DFT results

| Compound | System | Theory | Remark | Shortest nonbonded distance from adsorbate Cl to surface Zn [Å] | Largest change in Si-Cl bond length on adsorption [Å] | Largest change in Si-H bond length on adsorption [Å] |
|---|---|---|---|---|---|---|
| SiHCl₃ on fluorinated wurtzite ZnO(101̄0), surface F density 11.9 × 10¹⁴ cm⁻² | adsorbed without dissociation, 0.75/nm² | r2SCAN+rVV10 | the surface is metastable, as it has a lower form; at best metastable, as a reacted form is lower in r2SCAN+rVV10 | 3.19 | 0.019 | -0.003 |